Computed values

compound, symmetry, system, theory, remark, result, experiment
Ba2Cu2Cd2Te5, C2/m, -, DFT-PBEsol, -, polycrystalline shear wave velocity 1.613 km/s; elastic Debye temperature θD 171.8 K, -
Sr3Ga2O6, R-3c, -, DFT (r2SCAN), doubtful, harmonic average of the effective mass of holes over crystal directions 3.561 mₑ, -
MoNi3, Pmmn, -, optB88-vdW, -, density of electronic states g(E) within roughly 0.2 eV on either side of the Fermi level 0.812 states/eV per atom, -
MoNi7, P-6m2, -, DFT-PBEsol, -, density of electronic states g(E) within roughly 0.2 eV on either side of the Fermi level 1.174 states/eV per atom; Hill-averaged shear modulus GH 93.22 GPa; VRH-averaged elastic modulus E 248.1 GPa; elastic stiffness coefficient c11 389.7 GPa; elastic stiffness coefficient c12 188.3 GPa; elastic stiffness coefficient c13 154.8 GPa, -
TlCdCrI6, P312, -, DFT (LDA), -, net magnetic moment μ 0.33 μB/atom, -
B20 chromium monogermanide, -, -1.5% uniaxial strain along [111], DFT (LDA), -, net magnetic moment μ 0.40 μB/atom, -
C2N2Se3, Pnma, at 2 GPa, r²SCAN+D3(BJ), -, calculated band gap 2.03 eV, -
InScGe2O7, C2/m, -, MACE-MPA-0 (machine-learned potential), -, average volume per atom 13.2 Å3/atom, -
RhPtNiGa, F-43m, +1.5% biaxial strain in the (110) plane, hybrid DFT (HSE06), -, net magnetic moment μ 0.33 μB/atom, -
wurtzite mercury telluride, -, on the lattice of CdTe, B3PW91, "doubtful: the run may have ended in a false, metastable or unconverged electronic or spin state", calculated band gap 0.00 eV, "unstrained HgTe (zincblende, F-43m): band gap 0.0 eV (298 K, zero-gap, direct)"
Zr2TiS3Se3, R3, +1% uniaxial strain along [11-20], rev-vdW-DF2, -, strain energy 0.772 meV atom⁻¹; uniaxial stress (tension positive) 1.123 GPa, -
C3H5As3O8, Cmc21, -, GW (G0W0 from r²SCAN), -, calculated Eg (direct) 4.490 eV, -
MnIr3Pd, Imm2, -, MACE-MPA-0 (machine-learned potential), not the ground state; without LO-TO splitting, ω_max(Γ) 209 1/cm, -
MgCu3S2Se2, R3m, -, DFT (r2SCAN), -, density ρ 4.555 g cm⁻³; average nearest-neighbor distance 2.325 Å; lattice parameter along the a axis 3.800 Å; c-axis lattice parameter 38.22 Å; avg. NN distance at the Cu site (4 neighbors) 2.317 Å, -
Mg2Hg5S5Se2, Cm, -, DFT (r2SCAN), -, average volume per atom 26.0 Å3/atom, -
HfPt7, I4/mmm, -, GFN1-xTB (tight binding), -, average volume per atom 18.2 Å3/atom, -
FePd6Ir, P4/mmm, -, DFT (LDA), -, density of electronic states g(E) within roughly 0.2 eV on either side of the Fermi level 1.380 states/eV per atom; spin polarization P close to the Fermi level -7.25 %; max. atomic spin moment ms 3.207 Bohr magnetons, -
Cd4Sb2Se, I4/mmm, on the lattice of Cd4Sb2S, HSEsol+SOC, -, calculated band gap 0.00 eV, -
Hf2MnCo3, R-3m, -, hybrid DFT (HSE06), -, density of electronic states g(E) within roughly 0.2 eV on either side of the Fermi level 0.425 states/eV per atom; spin polarization P close to the Fermi level -10.86 %; max. atomic spin moment ms 3.241 Bohr magnetons, -
C4H12F4O2Se2Sn2, P-1, at 2 GPa, r²SCAN+D3(BJ), -, average volume per atom 10.5 Å3/atom, -
TaIr7, Fm-3m, -, PET-MAD-S 1.6 (machine-learned potential), -, heat of formation -0.32 eV/atom, -
Ti2SiAsTe2, P-4m2, -, PBEsol+DMFT, -, largest long-lived d-shell local moment in the paramagnetic state 0.073 Bohr magnetons; maximum equal-time d-shell moment 1.612 Bohr magnetons; quasiparticle mass enhancement 1/Z 1.141, -
Hf5In2N3, R-3m, -, DFT-PBEsol, -, heat of formation -1.27 eV/atom, -
SrAg2SeTe, P3m1, -1.5% biaxial strain in the (10-10) plane, hybrid DFT (HSE06), -, c-axis lattice parameter 7.375 Å; density ρ 6.312 g cm⁻³; average nearest-neighbor distance 2.853 Å; shortest bond length from Te to its first coordination sphere 2.835 Å; largest Te–ligand distance in the first coordination shell 2.845 Å; perpendicular strain ε⊥ along the (10-10) normal 1.310 %, -